Within first-order quasi-harmonic phonons in HSE06 (with r²SCAN's k-mesh correction), CsErZnTe3 in Cmcm is found to have a proportion of the positive thermal expansion contribution cancelled by negative-Grüneisen phonons at room temperature in HSE06 of 0.00 %, a lattice thermal expansion coefficient (1/a)(da/dT) at room temperature using HSE06 of 15.9 ppm/°C, a HSE06 linear thermal expansivity parallel to b at room temperature of 40.0 ppm/°C, a HSE06 linear thermal expansivity parallel to c at room temperature of 15.7 ppm/°C, a minimum linear thermal expansion coefficient over all directions at room temperature (HSE06) of 15.7 ppm/°C and a largest principal thermal expansion coefficient α_max (HSE06, 300 K) of 40.0 ppm/°C.